First-principles data

tetragonal lead titanium oxide (biaxially strained by -1% in the (001) plane) was studied in PBEsol on HSE06 bands+SOC, where its hole mobility at 300 K (mean over directions) equals 68.08 cm²/(V s), its hole mobility at 300 K (in the strained plane, on average) equals 85.44 cm²/(V s) and its hole mobility at 300 K (normal to the strained plane) equals 33.36 cm²/(V s).